DFT results

Br2 C1 Y2 (space group #166), +3.6% shear strain between [11-20] and [0001] by r2SCAN+rVV10 => energy relative to the unstrained cell 0.963 meV/atom, shear stress 0.356 GPa
inverse perovskite Sr3NSb, -3% biaxial strain in the (001) plane by GAM => energy relative to the unstrained cell 18.88 meV/atom, mean in-plane stress, positive in tension -3.310 GPa
C1 Ge1 Si6 Sn4 (space group #5), +2.4% biaxial strain in the (001) plane, other dimensions held by PET-MAD-S 1.6 (machine-learned potential) => energy relative to the unstrained cell 13.14 meV/atom, mean in-plane stress, positive in tension 3.678 GPa
As1 Ga2 In3 Sb4 (space group #160), -0.75% uniaxial strain along [0001] by LDA => energy relative to the unstrained cell 0.440 meV/atom, uniaxial stress, positive in tension -0.638 GPa
3R-GaSe, +2% uniaxial strain along [1-100] by SevenNet-l3i5+D3(BJ) (machine-learned potential) => energy relative to the unstrained cell 2.035 meV/atom, uniaxial stress, positive in tension 1.327 GPa
Al1 As2 B1 (space group #160), -1% biaxial strain in the (0001) plane by LDA => energy relative to the unstrained cell 2.320 meV/atom, mean in-plane stress, positive in tension -2.117 GPa
V2MoO8 (space group Cmm2), +1% biaxial strain in the (001) plane by PBEsol => energy relative to the unstrained cell 2.705 meV/atom, mean in-plane stress, positive in tension 3.402 GPa
Hg1 O6 Ti2 Zn1 (space group #146), -1.2% uniaxial strain along [0001] by LDA => energy relative to the unstrained cell 0.808 meV/atom, uniaxial stress, positive in tension -2.006 GPa
As1 Ga1 In1 Sb1 (space group #25), -1.5% uniaxial strain along [100] by PBEsol => energy relative to the unstrained cell 1.450 meV/atom, uniaxial stress, positive in tension -0.982 GPa
Ag1 Al3 Ti2 (space group #65), -0.75% biaxial strain in the (010) plane by PET-OMat-S (machine-learned potential) => energy relative to the unstrained cell 0.839 meV/atom, mean in-plane stress, positive in tension -1.214 GPa
C5 Si3 Ti1 W1 (space group #156), -0.8% uniaxial strain along [11-20] by SevenNet-l3i5 (machine-learned potential) => energy relative to the unstrained cell 0.547 meV/atom, uniaxial stress, positive in tension -1.912 GPa
CuPN2 (space group I-42d), -1.2% uniaxial strain along [001] by r2SCAN => energy relative to the unstrained cell 0.932 meV/atom, uniaxial stress, positive in tension -2.564 GPa
Ag1 Cu1 Rb2 Se4 Zn2 (space group #12), -2.4% uniaxial strain along [100] by MACE-MPA-0+D3(BJ) (machine-learned potential) => energy relative to the unstrained cell 1.669 meV/atom, uniaxial stress, positive in tension -0.838 GPa
layered hexagonal MgMoN2, -1% uniaxial strain along [0001] by r2SCAN+SOC => energy relative to the unstrained cell 1.625 meV/atom, uniaxial stress, positive in tension -5.417 GPa
Ba1 Ga1 (space group #166), +3% uniaxial strain along [11-20] by PET-OMat-S (machine-learned potential) => energy relative to the unstrained cell 4.238 meV/atom, uniaxial stress, positive in tension 1.057 GPa
VFeF6 (space group R-3), +2% biaxial strain in the (0001) plane, other dimensions held by MACE-MPA-0 (machine-learned potential) => energy relative to the unstrained cell 2.389 meV/atom, mean in-plane stress, positive in tension 1.359 GPa